Computed values

amorphous phase of In-Ga-Zn-O with 1:3:2 cation stoichiometry, O atom (bonded to 2 In and 2 Zn; 3.75 Å from the defect) at interstitial H (charge -1; as a hydroxyl; nearest metals Ga at 2.3 Å, Zn at 2.4 Å, Zn at 2.7 Å, In at 2.8 Å and Ga at 2.8 Å) by r2SCAN meta-GGA (remark: not checked against measurements; a learned potential made the glass; metals trap two of the electrons, and in HSE06 such forms are almost never as stable as charge +1; includes a lasting rearrangement of the glass; without the cell's charged background, about 0.2 eV higher per unit of positive charge; with the core hole its sign may differ) → O 1s binding energy shift in the initial-state approximation, relative to the O mean in the pristine film -0.35 eV, initial-state O 1s core-level binding energy shift relative to the same atom in the defect-free structure 0.18 eV
α-Al2O3, Ca-F pair (Ca(Al)–F(O)), charge +2, spin 1, about C1 symmetry, nucleus: Al with 6 O at 1.80 to 2.13 Å, 6.47 Å from the atom with the most spin by HSE06 hybrid DFT (remark: the isotropic part lacks core polarization) → ²⁷Al Fermi contact coupling A_iso -12.4 MHz, ²⁷Al anisotropic hyperfine constant b (A∥ = a + 2b) 0.30 MHz
monoclinic HfO2, Ba-H pair (Ba(Hf)–H(i)), charge 0, spin 1/2, about C1 symmetry, nucleus: Ba with 8 O at 2.39 to 3.22 Å and 1 H at 2.95 Å, part of the defect, 4.43 Å from the atom with the most spin by HSE06 hybrid DFT (remark: this charge is never the stable one; the isotropic part lacks core polarization) → isotropic ¹³⁷Ba hyperfine coupling a 85.9 MHz, anisotropic ¹³⁷Ba hyperfine parameter b (A∥ = a + 2b) 27.1 MHz
thermal ALD of W on W(110) from W(CO)6, then O2, then H2, doses: 10 Pa for 2 s then 100 Pa for 10 s then 100 Pa for 10 s, with 5 s purges by a mean-field microkinetic model on r2SCAN+rVV10//rev-vdW-DF2 (worse than guessing on published processes) (remark: this model missed its lab check; the model has no sink for the precursor's carbon, so any that stays limits growth; saturation is unsure, as dense layers rebuild the surface; self-limited growth, with solid WO2 favoured) → net GPC (W, 300 °C) 2.1 atoms/nm², net GPC (W, 400 °C) 2.3 atoms/nm²
amorphous phase of In-Ga-Zn-O with 3:2:1 cation stoichiometry, O atom (bonded to 2 In, 1 Ga and 1 Zn at 1.88 to 2.44 Å), sample 5, generated by quenching, no defect introduced by HSE06 on r2SCAN geometries (remark: such values missed their lab check; a learned potential made the glass) → NQCC C_Q for ¹⁷O -3.58 MHz
pristine GaN(11-20), reaction GeH4(g) → GeH3* + H* (dissociative adsorption; GeH3 goes to the Ga atom and H to the N atom) at two bonded surface atoms (bare Ga and bare N), 1.14 nm² supercell by rev-vdW-DF2//r2SCAN+rVV10 (remark: r2SCAN+rVV10 missed its lab check on barriers) → activation energy, greatest rise from a minimum to a saddle point 0.69 eV
amorphous phase of In-Ga-Zn-O with 3:1:1 cation stoichiometry, In atom (bonded to 6 O; 3.95 Å from the defect) at an O vacancy holding one H (charge +1; as H on metal; the missing O was bonded to 3 In and 1 Zn; nearest metals In at 2.1 Å, In at 2.2 Å, Zn at 2.2 Å, In at 2.4 Å and Ga at 2.9 Å) by r2SCAN meta-GGA (remark: such values missed their lab check, which had only other elements; a learned potential made the glass) → ¹¹⁵In NQCC (C_Q) 121 MHz, η (EFG) 0.61
Ge•(Si₂Ge) dangling bond near the relaxed Si0.5Ge0.5(001)/SiO2 boundary, 0.5 Å into the Si0.5Ge0.5 from interface 2, total charge 0, reaction: Ge-H + HF → Ge-F + H2 by HISS + transition-state theory with a kT/h prefactor (remark: one path at one site in one model; the products have a lower arrangement; not checked against measurements) → log10(k_rev/s⁻¹) with zero-point energy correction at 125 °C -1.8, log10(k_rev/s⁻¹) with zero-point energy correction at 400 °C 4.4